bare Mo(110), surface Mo atom (bonded to 10 Mo, and to N of the adsorbate; 0.1 Å above the adsorbate-free surface's top heavy atom; one of 3 alike) beside reacted Ta(NMe2)5 (split into C8H24N4Ta (on Mo) and C2H6N (on Mo)), coverage 0.89 per nm²; RPBE ΔSCF on r²SCAN+rVV10 geometries (remark: its lab check passed, but had no case like this; other products may be lower); EB(Mo 3d5/2) (EF = 0, calibrated to one experimental line): 227.72 eV; Mo 3d5/2 CLS relative to the substrate component: -0.18 eV